When GdNiB₅O₁₀ (P2₁/c, monoclinic) is calculated with r2SCAN+U, the nearest neighbours (B–O) is 1.34 Å, the nearest neighbours (Ni–O) is 2.03 Å and the nearest neighbours (Gd–O) is 2.27 Å. When Sc₄MgO (C2/c, monoclinic) is calculated with r2SCAN, the nearest neighbours (Sc–O) is 2.22 Å and the nearest neighbours (Sc–Mg) is 3.20 Å. We ran r2SCAN on La₃NpP₂N₈ (P3̄m1, trigonal) and found that its nearest neighbours (P–N) is 1.59 Å, its nearest neighbours (La–N) is 2.21 Å and its nearest neighbours (Np–N) is 2.21 Å. When HfIrAl (Pnma) is calculated with r2SCAN, the nearest neighbours (Ir–Al) is 2.53 Å and the nearest neighbours (Hf–Ir) is 2.64 Å. We ran r2SCAN+rVV10 on Rb2NbBr4Cl2 (I4/mmm) and found that its nearest neighbours (Nb–Cl) is 2.37 Å, its nearest neighbours (Nb–Br) is 2.61 Å and its nearest neighbours (Rb–Br) is 3.60 Å. When Ba₃Cu₂Al₂F₁₆ (P2₁, monoclinic) is calculated with r2SCAN+U, the nearest neighbours (Al–F) is 1.77 Å, the nearest neighbours (Cu–F) is 1.86 Å and the nearest neighbours (Ba–F) is 2.60 Å. We ran r2SCAN+U on LiBi₂MnO₆ (R3, rhombohedral) and found that its nearest neighbours (Mn–O) is 1.88 Å, its nearest neighbours (Li–O) is 2.01 Å and its nearest neighbours (Bi–O) is 2.24 Å. When Ba3AlSb3 (Cmce) is calculated with r2SCAN+rVV10, the nearest neighbours (Al–Sb) is 2.72 Å, the nearest neighbours (Ba–Al) is 3.43 Å and the nearest neighbours (Ba–Sb) is 3.49 Å. When Ca₃InGa₃ (C2/m, monoclinic) is calculated with r2SCAN, the nearest neighbours (Ga–Ga) is 2.56 Å, the nearest neighbours (In–Ga) is 2.74 Å and the nearest neighbours (Ca–Ga) is 3.15 Å. We ran r2SCAN on Y₃PtIn₃Sn₂ (P6̄2m, hexagonal) and found that its nearest neighbours (Pt–In) is 2.84 Å, its nearest neighbours (In–Sn) is 2.97 Å and its nearest neighbours (Y–Pt) is 2.97 Å. When K₂Tl₂SnCl₆ (C2/m, monoclinic) is calculated with r2SCAN+rVV10, the nearest neighbours (Sn–Cl) is 2.85 Å, the nearest neighbours (K–Cl) is 3.08 Å and the nearest neighbours (Tl–Cl) is 3.16 Å. We ran r2SCAN+rVV10 on C₁₄H₁₃NOS (P2₁, monoclinic) and found that its nearest neighbours (H–O) is 0.97 Å, its nearest neighbours (C–H) is 1.08 Å, its nearest neighbours (C–N) is 1.28 Å, its nearest neighbours (C–C) is 1.37 Å and its nearest neighbours (C–S) is 1.71 Å. We ran r2SCAN on Sr₂Ru₇B₈ (P4₂/m, tetragonal) and found that its nearest neighbours (B–B) is 1.79 Å, its nearest neighbours (Ru–B) is 2.06 Å and its nearest neighbours (Sr–Ru) is 3.11 Å. When Ba₂Pd₄GaSn (P3̄m1, trigonal) is calculated with r2SCAN, the nearest neighbours (Pd–Ga) is 2.65 Å, the nearest neighbours (Pd–Sn) is 2.67 Å and the nearest neighbours (Ba–Pd) is 3.18 Å. When Zr₂Zn (Cmcm, orthorhombic) is calculated with r2SCAN, the nearest neighbours (Zr–Zn) is 2.87 Å. We ran r2SCAN+U on Cu₃Mn₃O₈ (R3̄m, rhombohedral) and found that its nearest neighbours (Mn–O) is 1.95 Å and its nearest neighbours (Cu–O) is 1.97 Å.